Calculated properties

compound; space group; method; remark; result
SrLaFe₉Pt₃InSb₃₆; No. 143; r²SCAN; -; bulk modulus K 95 GPa
Ba₃MgTe₂S₃(213̄0); No. 189; r²SCAN+rVV10; may be polar; surface energy σ 0.5 J/m²